Hf3C2P [P-3m1]
functional: SevenNet-0 (machine-learned potential)
formation energy from the elements: -1.11 eV per atom